Si (Ia-3), +0.5% biaxial strain in the (111) plane | r2SCAN | energy relative to the unstrained cell: 0.611 meV/atom | mean in-plane stress, positive in tension: 1.077 GPa
BaPbBO3Br (P3), +2.4% biaxial strain in the (0001) plane, other dimensions held | MACE-MPA-0 (machine-learned potential) | energy relative to the unstrained cell: 6.818 meV/atom | mean in-plane stress, positive in tension: 1.727 GPa